First-principles data

With r2SCAN+rVV10, we obtain for LaN4 [I41/amd] a mass per unit volume of 3.41 g/cm³, a ΔE vs. competing phases of 198 meV atom⁻¹, a cohesive energy per atom of 5.17 eV atom⁻¹ and a total density of states (TDOS) at EF of 0.37 per eV per atom. Calculations on MnFe3SiTe2Cl2 [P3m1] with r2SCAN yield a mass per unit volume of 4.83 g/cm³, a ΔE vs. competing phases of 50 meV atom⁻¹ and a total density of states (TDOS) at EF of 0.26 per eV per atom. With r2SCAN+rVV10, we obtain for Na2Y2CuHg2 [I4/mmm] a mass per unit volume of 6.58 g/cm³, a cohesive energy per atom of 2.64 eV atom⁻¹ and a total density of states (TDOS) at EF of 0.465 per eV per atom. With r2SCAN, we obtain for La2Tm3Ru2 [I4/mmm] a mass per unit volume of 9.19 g/cm³, a ΔE vs. competing phases of 65 meV atom⁻¹ and a total density of states (TDOS) at EF of 0.81 per eV per atom. With r2SCAN+rVV10, we obtain for BaBe2As2 [I4/mcm] a mass per unit volume of 4.36 g/cm³, a ΔE vs. competing phases of 80 meV atom⁻¹ and a cohesive energy per atom of 3.94 eV atom⁻¹. Measurements on ZnS (phase not stated) find a density of 4.08 g/cm³. Measurements on ZnS (zinc blende, F-43m) find a cohesive energy of 609 kJ/mol. With r2SCAN, we obtain for 8H-ZnS [P63mc] a mass per unit volume of 4.13 g/cm³, a ΔE vs. competing phases of -599 meV atom⁻¹ and a cohesive energy per atom of 3.19 eV atom⁻¹. With r2SCAN, we obtain for MgPt3 [R-3m] a mass per unit volume of 14.62 g/cm³, a ΔE vs. competing phases of 194 meV atom⁻¹, a cohesive energy per atom of 5.12 eV atom⁻¹ and a total density of states (TDOS) at EF of 0.54 per eV per atom. With r2SCAN, we obtain for ScMg5 [P3m1] a mass per unit volume of 2.00 g/cm³, a ΔE vs. competing phases of 28 meV atom⁻¹, a cohesive energy per atom of 2.09 eV atom⁻¹ and a total density of states (TDOS) at EF of 0.57 per eV per atom. With r2SCAN+rVV10, we obtain for Sb3O4F7 [P21/m] a mass per unit volume of 4.87 g/cm³ and a cohesive energy per atom of 3.89 eV atom⁻¹. Calculations on Ti7Sn3O20 [Cmmm] with r2SCAN yield a mass per unit volume of 5.13 g/cm³, a ΔE vs. competing phases of 37 meV atom⁻¹ and a cohesive energy per atom of 6.16 eV atom⁻¹. Calculations on Co8Mn7CrS16 [P-4] with r2SCAN yield a mass per unit volume of 3.79 g/cm³, a ΔE vs. competing phases of 49 meV atom⁻¹ and a cohesive energy per atom of 4.24 eV atom⁻¹. With r2SCAN+U, we obtain for Cr7ThTiSn8As7O48 [C2] a mass per unit volume of 6.22 g/cm³. Calculations on KTa(PO4)2 [C2/m] with r2SCAN yield a mass per unit volume of 3.78 g/cm³ and a cohesive energy per atom of 5.86 eV atom⁻¹. Calculations on In3AlSb4 [P-43m] with r2SCAN+rVV10 yield a mass per unit volume of 5.37 g/cm³, a ΔE vs. competing phases of 6 meV atom⁻¹ and a cohesive energy per atom of 3.06 eV atom⁻¹. Calculations on Al4SbSiTe3 [C2/m] with r2SCAN+D4 yield a mass per unit volume of 3.97 g/cm³ and a ΔE vs. competing phases of 41 meV atom⁻¹. Measurements on Y2WO6 (P21/m) find a density of 6630 kg/m³. Calculations on Y2WO6 [P321] with r2SCAN yield a mass per unit volume of 6.33 g/cm³ and a cohesive energy per atom of 6.99 eV atom⁻¹. With r2SCAN+U, we obtain for Zn3OsW4O16 [P2/c] a mass per unit volume of 8.69 g/cm³. With r2SCAN, we obtain for quadruple perovskite CeCu3Mn4O12 a mass per unit volume of 6.37 g/cm³, a ΔE vs. competing phases of -3 meV atom⁻¹, a cohesive energy per atom of 5.07 eV atom⁻¹ and a total density of states (TDOS) at EF of 0.45 per eV per atom. With r2SCAN, we obtain for Y3AsSe3 [I4132] a mass per unit volume of 4.93 g/cm³, a ΔE vs. competing phases of 5 meV atom⁻¹ and a cohesive energy per atom of 5.34 eV atom⁻¹. With r2SCAN, we obtain for LiHfIrSn [F-43m] a mass per unit volume of 12.43 g/cm³ and a cohesive energy per atom of 5.39 eV atom⁻¹. Calculations on Hf3PbB5 [P-6m2] with r2SCAN yield a mass per unit volume of 11.64 g/cm³, a ΔE vs. competing phases of 42 meV atom⁻¹, a cohesive energy per atom of 6.77 eV atom⁻¹ and a total density of states (TDOS) at EF of 0.21 per eV per atom. Calculations on Sc2Zr2GeS8 [C2/m] with r2SCAN yield a mass per unit volume of 3.35 g/cm³, a ΔE vs. competing phases of 54 meV atom⁻¹ and a cohesive energy per atom of 5.28 eV atom⁻¹. Calculations on Zn8FeGa3O9N3 [P1] with r2SCAN yield a mass per unit volume of 5.72 g/cm³, a ΔE vs. competing phases of 50 meV atom⁻¹, a cohesive energy per atom of 4.03 eV atom⁻¹ and a total density of states (TDOS) at EF of 0.18 per eV per atom. With r2SCAN+rVV10, we obtain for K12(AsO5)(AsO4)3 [P1] a mass per unit volume of 3.04 g/cm³, a ΔE vs. competing phases of 40 meV atom⁻¹ and a cohesive energy per atom of 4.00 eV atom⁻¹.